| crystal | space group | system | method | result |
|---|---|---|---|---|
| tetragonal Pb$_3$S$_2$Se | I4/mmm, #139 | (1 1 0)-oriented surface, slab thickness = 9.0 Å | DFT-PBEsol | conduction band minimum below the vacuum level 3.6 eV |
| orthorhombic NiPtGe$_2$ | Pmn2$_1$, #31 | (1 0 0)-oriented surface, slab thickness = 7.2 Å | WC | WF 4.8 eV |